First-principles data

Within DFT-r2SCAN, an O atom (neighbours Ga at 1.91 Å (which has 3 O), Ga at 2.06 Å (6 O), In at 2.16 Å (4 O), In at 2.29 Å (6 O); 3.27 Å from the defect) at an O vacancy holding one H (charge -1; as H on metal; the missing O was bonded to 1 In, 2 Ga and 1 Zn; nearest metals Ga at 1.8 Å, In at 1.9 Å, Ga at 2.3 Å, Zn at 2.3 Å and Ga at 3.5 Å) in In-Ga-Zn oxide (amorphous, 3:2:1 metal atomic ratio) (remark: such values missed their lab check; a learned potential made the glass; metals trap two of the electrons, and in HSE06 such forms are almost never as stable as charge +1) is found to have a ¹⁷O C_Q of 2.78 MHz and a quadrupolar asymmetry parameter ηQ of 0.24.